ErNbO4 [C2/c] by DFT-r2SCAN → incompressibility 161 GPa
PbCu2Er2 [#65] by DFT-r2SCAN → incompressibility 77 GPa
YCoGe [Pnma] by DFT-r2SCAN → incompressibility 94 GPa
SrCa2Rh [Cmcm] by DFT-r2SCAN → incompressibility 25 GPa
Ti4AsN3 [#194] by DFT-r2SCAN → incompressibility 237 GPa
Si3As4 [#121] by r2SCAN+rVV10 → incompressibility 64 GPa
Zn4Te3Se [R3m] by DFT-r2SCAN → incompressibility 53 GPa
ZrY4N5 [#87] by DFT-r2SCAN → incompressibility 187 GPa
MoO5P [#85] by r2SCAN+rVV10 → incompressibility 67 GPa
Ni3ScSi2 [#12] by DFT-r2SCAN → incompressibility 168 GPa
InZnAgTe3 [#122] by DFT-r2SCAN → incompressibility 44 GPa
Sn5Te6 [R-3m] by r2SCAN+rVV10 → incompressibility 37 GPa
Y2AlGe2Si [Pnma] by DFT-r2SCAN → incompressibility 78 GPa
CdI2-type germanium disulfide by r2SCAN+rVV10 → incompressibility 42 GPa [measured: GeS2 (amorphous): bulk modulus 13.5 GPa]
ordered Mg0.25Hg0.25Zn0.5S [#82] by DFT-r2SCAN → incompressibility 68 GPa
ThY4N5 [#12] by DFT-r2SCAN → incompressibility 170 GPa
AuAgO2 [#12] by DFT-r2SCAN → incompressibility 60 GPa
Cd4BeTe5 [I-4] by r2SCAN+rVV10 → incompressibility 46 GPa
MgInAlTe4 [I-4] by DFT-r2SCAN → incompressibility 27 GPa
TmNd3O6 [#148] by DFT-r2SCAN → incompressibility 140 GPa
tetragonal barium peroxide [#139] by DFT-r2SCAN → incompressibility 77 GPa [measured: bulk modulus 105 GPa]
GaSm3O6 [#36] by r2SCAN+rVV10 → incompressibility 149 GPa
Fe8N [#139] by DFT-r2SCAN → incompressibility 191 GPa
PdTeBr2 [#2] by r2SCAN+rVV10 → incompressibility 24 GPa
Fe8TaZr3 [#160] by DFT-r2SCAN → incompressibility 149 GPa
BiSc4Te3 [Cmmm] by r2SCAN+rVV10 → incompressibility 68 GPa
Sc3N2 [#166] by DFT-r2SCAN → incompressibility 123 GPa
Y4Al2O [I4/mmm] by DFT-r2SCAN → incompressibility 71 GPa
YBe2B4O8(BO3) [Pna21] by DFT-r2SCAN → incompressibility 116 GPa
CoNaAs [#129] by DFT (LDA) → incompressibility 54 GPa
potassium beryllium phosphate (KBePO4) [#33] by DFT-r2SCAN → incompressibility 62 GPa
MnY6Te2 [#189] by DFT-r2SCAN → incompressibility 55 GPa